First-principles data

When Eu3GaO (space group Pm-3m) (+1.5% uniaxial strain along [111]) is calculated with SevenNet-0 (machine-learned potential), the strain energy is 1.028 meV/atom and the uniaxial stress (+ tensile, − compressive) is 0.897 GPa.

We ran GGA-PBE on CoNiZnSn (space group P4mm) and found that its volume per atom is 14 Å^3/atom.